Calculated properties

With r2SCAN+rVV10//rev-vdW-DF2, we obtain for the reaction AlH(Cp)* → Al(Cp)* + H* on Al/Cu-terminated θ-CuAl2(101) (remark: the same calculation in rev-vdW-DF2 missed its lab check; no saddle, as the path falls straight to the products) a top of the proposed energy profile, referenced to the adsorbed reactant of 0.04 eV.

Calculations on the reaction Rh(CH2CHCHCH2)(Cp)* → Rh(Cp)* + CH2CHCHCH2* on Rh(111) precovered with 12.7 H per nm² (surface cell area 1.57 nm²) with optB88-vdW//rev-vdW-DF2 (remark: the same calculation in rev-vdW-DF2 missed its lab check on clean surfaces' barriers; an adsorbate's ring lies on the surface, and has nearly left its metal; an adsorbed state may be short-lived; no saddle was found on the path) yield a top of the proposed energy profile, referenced to the adsorbed reactant of 1.48 eV.

With r2SCAN+rVV10//rev-vdW-DF2, we obtain for the reaction ZnCl2* → ZnCl* + Cl* on W(110) (remark: the same calculation in rev-vdW-DF2 missed its lab check; no saddle was found on the path) a top of the proposed energy profile, referenced to the adsorbed reactant of 0.00 eV.